Calculated properties

Crystal & Space group & Functional & Elastic modulus C44 [GPa] & Poisson's ratio (Hill) & Longitudinal sound velocity v_l (polycrystalline) [km/s] & Polycrystalline shear wave velocity [km/s] & Debye temperature (elastic) [K] \\
\hline
Sb4Se3 & R-3m & PET-OMAD-S (machine-learned potential) & 27.06 & 0.309 & 3.126 & 1.643 & 181.7 \\